Calculated properties

Crystal; Symmetry; System; Theory; Remark; Result
PdCa3Ba; Pm-3m; -; WC; doubtful; electronic density of states near the Fermi level (within about 0.2 eV) 0.729 states/eV per atom
Pd5Ge; C2/m; lattice fixed to that of Ni5Ge; PBEsol; -; electronic density of states near the Fermi level (within about 0.2 eV) 0.566 states/eV per atom
TiMo2Ru; Immm; on the lattice of TiV2Ru; r²SCAN+rVV10; -; "electronic density of states near the Fermi level (within about 0.2 eV) 0.569 states/eV per atom; average Fermi velocity 6.388 10⁵ m/s"
SnGa2Ni2; P-3m1; -; LDA; -; electronic density of states near the Fermi level (within about 0.2 eV) 0.263 states/eV per atom
SnCoMg2; P63/mmc; +2% [11-20] uniaxial strain; HSE06; -; "electronic density of states near the Fermi level (within about 0.2 eV) 0.406 states/eV per atom; strain-induced change in total energy 2.321 meV per atom; uniaxial normal stress (compression negative) 2.199 GPa"
Fe7Al2; P-3m1; +1.2% biaxial strain in the (0001) plane; r²SCAN+rVV10; -; "electronic density of states near the Fermi level (within about 0.2 eV) 0.499 states/eV per atom; spin polarization near EF -40.49 %; maximum atom-resolved spin moment 2.636 μB"
AgCuPS4; I-4; -3% biaxial strain in the (001) plane; PBEsol; -; "electronic density of states near the Fermi level (within about 0.2 eV) 0.855 states/eV per atom; strain-induced change in total energy 4.124 meV per atom; mean in-plane stress σ∥ (positive = tensile) -0.684 GPa"
SnAu4Mg; F-43m; -; HISS+SOC; -; electronic density of states near the Fermi level (within about 0.2 eV) 0.212 states/eV per atom
Cu3Co2Ti3; P-62m; -; SG4; -; electronic density of states near the Fermi level (within about 0.2 eV) 0.653 states/eV per atom
GaRu3NbTi; Amm2; -; PBEsol; -; "electronic density of states near the Fermi level (within about 0.2 eV) 0.203 states/eV per atom; arithmetic mean of the Voigt and Reuss shear moduli 111.7 GPa; isotropic Young's modulus in the Voigt–Reuss–Hill (VRH) scheme 290.4 GPa; polycrystalline Poisson's ratio ν (Hill average) 0.301; polycrystalline longitudinal sound velocity 6.280 km/s; vt (polycrystal) 3.353 km/s"
Al5Cu; Pmmm; -; PBEsol; -; electronic density of states near the Fermi level (within about 0.2 eV) 0.361 states/eV per atom
TiNbSnC; P-3m1; on the lattice of TiNbGaC; r²SCAN+rVV10; -; electronic density of states near the Fermi level (within about 0.2 eV) 0.388 states/eV per atom